First-principles data

compound  system  method  remark  result
InP  (P_In + C_P) complex, lowest-energy configuration for each charge state  DD-r²SCAN  -  (+/0) thermodynamic transition level above the valence band edge 1.26 eV; d(E_T − E_V)/dp, +1/0 level 35 meV/GPa; linear pressure coefficient of E_CBM − ε(+1/0) 52 meV/GPa
hydroxylated m-HfO₂(001) slab with 7.6 bridge-bonded OH per nm² of surface  adsorbed product of the step O-H* + MgCp2 → O-Mg(C5H5)* + CpH, adsorbed at a surface density of 0.95 × 10¹⁴ per cm²  r²SCAN on r²SCAN+rVV10 geometries  the product may have lower forms  ΔE_vac relative to the adsorbate-free surface 0.29 eV
fluorinated (0001)-oriented alpha-phase Al₂O₃, fluorine areal density 15.3×10¹⁴ cm⁻²  ligand transfer F* + AlCl(CH3)2 → CH3* + AlFCl(CH3), which hands CH3 to a top Al atom (originally bonded to 3 O and 3 F; already with 1 CH3 in place of as many F), simulation cell with a 1.37 nm² cross-section parallel to the surface  HSE06-D3(BJ)//r²SCAN+rVV10  r2SCAN+rVV10 missed its lab check on barriers; a lower path may exist; a surface atom is also pulled from its site; other bonds change too; the product has a lower form  maximum energy climb along the path through desorption, from any state to a later one 2.39 eV
clean MgO(100) after replacing O with 2 Cl at 5.7 nm⁻²  recoil ejection of Mg from the surface, 1.41 nm² slab at 0 K, Mg launched at 11.52 eV along the outward normal from 1.42 Å below the top atom, 6 bonds to substrate Cl, single run  r²SCAN molecular dynamics  -  out-of-plane kinetic energy of the magnesium atom at 125.96 fs 0.84 eV